Compound, Case, Functional, Remark, Result
the reaction Ru(chd)(CO)3* → Ru(chd)(CO)2* + CO* on Ru(10-15) precovered with 1.2 chd per nm², "1.69 nm² cell, chd: 1,3-cyclohexadiene", rev-vdW-DF2, this method missed its lab check on clean surfaces' barriers, "TS energy vs. gas-phase reactant -3.77 eV; TS energy shift, covered minus clean surface, gas-referenced 0.24 eV"
bond cleavage in BH3* to yield BH2* and H* on Rh(211) with an acetylacetonate adlayer of 1.7 ligands nm⁻², "1.78 nm² cell, acac: acetylacetonate", rev-vdW-DF2, this method missed its lab check on clean surfaces' barriers; any barrier to entering the layer is left out, TS energy vs. gas-phase reactant -2.63 eV
reaction Mo(CH2CHCH2)Cp(CO)2* → Mo(cyclo[CCHCHCHCH])(CH2CHCH2)(CO)2* + H* on Mo(110) precovered with 9.1 CO per nm², 1.75 nm² cell, rev-vdW-DF2, "this method missed its lab check on clean surfaces' barriers; the barrier may be far too high, as the path may not begin at the reactant's lowest pose; any barrier to entering the layer is left out", TS energy vs. gas-phase reactant -0.73 eV
HCHO* → HCO* + H* on EtCp-precovered Ir(111) (1.9 EtCp/nm²), 1.61 nm² cell, RPBE//rev-vdW-DF2, any barrier to entering the layer is left out; the saddle is mainly another motion than the bond's breaking, TS energy vs. gas-phase reactant 0.18 eV
reaction Co(tmeda)Cl2* → Co(CH3N(CH2)CH2CH2N(CH3)CH3)Cl2* + H* on Co/Si-terminated CoSi(100) precovered with 3.8 I per nm², "1.56 nm² cell, tmeda: tetramethylethylenediamine", optB88-vdW//rev-vdW-DF2, the same calculation in rev-vdW-DF2 missed its lab check on clean surfaces' barriers; the search may have missed a lower arrangement of the layer; any barrier to entering the layer is left out, TS energy vs. gas-phase reactant -1.21 eV
"Si3H8(ads) → SiH3SiHSiH3(ads) + H(ads) on Si-terminated RhSi(011), MnP structure with axes b < a < c, at an F precoverage of 10.1 nm⁻²", 1.58 nm² cell, optB88-vdW//rev-vdW-DF2, "the same calculation in rev-vdW-DF2 missed its lab check on clean surfaces' barriers; the layer has a lower arrangement that the search missed; the surface itself rearranges; counts from the reactant's rearranged layer; the top may be too high, as its layer is in a higher form than the reactant's; may include a further rebuilding of the surface; any barrier to entering the layer is left out; DFT didn't follow the whole path", TS energy vs. gas-phase reactant -0.79 eV
ScBr3* → ScBr2* + Br* on Al-precovered Al/Sc-terminated Al3Sc(111) (16.4 Al/nm²), 1.16 nm² cell, optB88-vdW//rev-vdW-DF2, "the same calculation in rev-vdW-DF2 missed its lab check on clean surfaces' barriers; the barrier may be too high, as the path starts above the reactants' lowest state", "TS energy vs. gas-phase reactant -1.93 eV; TS energy shift, covered minus clean surface, gas-referenced 0.55 eV"
reaction Rh(CH2CHCH2)(CO)2* → Rh(CH2CHCH2)(CO)* + CO* on Al/Rh-terminated RhAl(110) precovered with 5.9 CH3 per nm², 1.01 nm² cell, RPBE//rev-vdW-DF2, the saddle has no imaginary mode on a rigid slab, "TS energy vs. gas-phase reactant 0.54 eV; TS energy shift, covered minus clean surface, gas-referenced 1.80 eV"
SiH2Cl2* → SiH2Cl* + Cl* on Si-terminated NbSi2(10-12) with 13.7 Si/nm² preadsorbed, 1.53 nm² cell, RPBE//rev-vdW-DF2, the layer has a lower arrangement that the search missed, TS energy vs. gas-phase reactant 1.05 eV
reaction Cu(hfac)(vtms)* → Cu(vtms)* + hfac* on Al-terminated θ-CuAl2(001) precovered with 1.6 hfac per nm², "1.83 nm² cell, hfac: hexafluoroacetylacetonate, vtms: vinyltrimethylsilane, SiC5H12", optB88-vdW//rev-vdW-DF2, "the same calculation in rev-vdW-DF2 missed its lab check on clean surfaces' barriers; the layer rearranges into a higher form than its reference, and a lower one may exist", TS energy vs. gas-phase reactant -1.99 eV
Si2H6* → 2 SiH3* over Si-terminated TaSi2(10-12) bearing 7.9 CH3O per nm², 1.53 nm² cell, r2SCAN+rVV10//rev-vdW-DF2, "the same calculation in rev-vdW-DF2 missed its lab check on clean surfaces' barriers; the layer has a lower arrangement that the search missed; the surface itself rearranges; counts from the reactant's rearranged layer; the top may be too high, as its layer is in a higher form than the reactant's; the search may have missed a lower arrangement of the layer; may include a further rebuilding of the surface; any barrier to entering the layer is left out", TS energy vs. gas-phase reactant 1.31 eV
reaction Al(EtCp)I2* → AlI2* + (EtCp)* on Al-terminated Ni2Al3(10-11), -, RPBE//rev-vdW-DF2, -, TS energy vs. gas-phase reactant -0.59 eV
"SiBr3I(ads) → SiBr2I(ads) + Br(ads) on HfSi(210) (Si termination, b < c < a setting)", -, optB88-vdW//rev-vdW-DF2, "the same calculation in rev-vdW-DF2 missed its lab check; a lower path, on which other bonds change too, may exist; the barrier may be too low, as DFT didn't follow the whole path; it probably has a faster way to split", TS energy vs. gas-phase reactant -2.42 eV
reaction NiCp(NO)* → Ni(Cp)* + NO* on Al/Ni-terminated NiAl(110) precovered with 22.4 Ni per nm², 0.94 nm² cell, optB88-vdW//rev-vdW-DF2, "the same calculation in rev-vdW-DF2 missed its lab check on clean surfaces' barriers; the surface itself rearranges; the layer rearranges into a higher form than its reference, and a lower one may exist", TS energy vs. gas-phase reactant -3.27 eV
surface reaction WOF4_ad → WOF3_ad + F_ad on Si-terminated WSi2(112) (tetragonal phase) in the presence of 5.6 coadsorbed I per nm², 1.24 nm² cell, rev-vdW-DF2, "this method missed its lab check on clean surfaces' barriers; the layer has a lower arrangement that the search missed; the surface itself rearranges; the layer rearranges into a higher form than its reference, and a lower one may exist; may include a further rebuilding of the surface", TS energy vs. gas-phase reactant 0.67 eV
reaction Ru(Me-amd)2(CO)2* → Ru(Me-amd)2(CO)* + CO* on Al-terminated RuAl(100) precovered with 4.3 C2H5 per nm², "1.61 nm² cell, Me-amd: N,N'-dimethylacetamidinate", RPBE//rev-vdW-DF2, -, TS energy vs. gas-phase reactant 5.47 eV
the reaction TiCpCl3* → TiCpCl2* + Cl* on Al-terminated γ-TiAl(110) precovered with 17.5 Al per nm², 1.37 nm² cell, optB88-vdW//rev-vdW-DF2, the same calculation in rev-vdW-DF2 missed its lab check on clean surfaces' barriers, TS energy vs. gas-phase reactant -1.26 eV